[harmonic transition-state theory on optB88-vdW//rev-vdW-DF2] surface reaction HCOOH(ads) → HCOO(ads) + H(ads) on Ru(0001) precovered with 1.9 ethylcyclopentadienyl groups per nm², A = 1.59 nm² (remark: the same calculation in rev-vdW-DF2 missed its lab check on clean surfaces' barriers; any barrier to entering the layer is left out): log10 of the probability of reaction per impinging gas molecule at 300 °C, provided the layer does not block it = 0.0